Computed values

| compound | symmetry | theory | remark | energy of mixing from BeBr2 and BeCl2 in the Ibam structure [meV/atom] |
|---|---|---|---|---|
| ordered BeBr0.5Cl1.5 | Cm, no. 8 | r2SCAN+rVV10 | doubtful: it includes the strain energy of another functional's geometry | 2.746 |
| BeBrCl | Ima2 | rev-vdW-DF2 | - | 2.938 |